With optB88-vdW, we obtain for the (101) facet of As2Nb5Si (space group No. 140) (11.4 Å film) (remark: doubtful: it includes the strain energy of another functional's geometry) a surface energy of 1.9 J/m2.